BiSbSe$_3$ (C2/m), 2D sheet, number of layers: 2 by LDA → electron affinity (EA) 5.22 eV